Computed values

With MS1, we obtain for a (0001) film of Ir4Co (about 11 Å thick ({111} on the underlying cubic axes), with Pt for the outermost Ir) a net magnetization of 0.19 μB per atom. With HSE06+D3(BJ), we obtain for a Sn-for-Sb substitution (SnSb) (site 1 of 3) in SbTe [P3̄m1, No. 164] (1 in 24) a theoretical ε(lowest unoccupied) − ε(highest occupied) of 0.000 eV.